Computed values

| formula | symmetry | system | theory | volume [Å³ per atom] |
|---|---|---|---|---|
| Al10TaTi | #148 | -1% (11-20) biaxial strain | r2SCAN meta-GGA | 15.7 |
| YLuAl2O6 | P-3m1 | +2% uniaxial strain along [1-100] | PET-MAD-S 1.6 (machine-learned potential) | 11.6 |